compound  symmetry  theory  E_f [eV per atom]
Ag2MgSiTe4  I-42m  r²SCAN  -0.33
InAsSe  #62  r²SCAN+rVV10  -0.41
Ag5Ti2  #139  r²SCAN  -0.03
ReOsC  P63mc  rev-vdW-DF2  0.17
Ti6Si2B  #189  r²SCAN  -0.69
Ga4NiY  #63  r²SCAN  -0.56
CaLaMgTaO6  Pc  HSE  -3.22
ReAlGe  P4/nmm  r²SCAN  -0.23
Sn4PdNi  #123  r²SCAN  -0.23
RhMn4S8  #12  r²SCAN  -0.80
TmCu2Ge2  I4/mmm  r²SCAN+rVV10  -0.54
Ge5Te6  #166  HSE06+D3  -0.07
TaSbO4  #2  r²SCAN  -2.38
LiGeSbSe3  P1  r²SCAN+rVV10  -0.54
ordered Hf1.5Ti0.5N  #38  r²SCAN  -1.37
Co2BaN2  #140  r²SCAN+rVV10  -0.40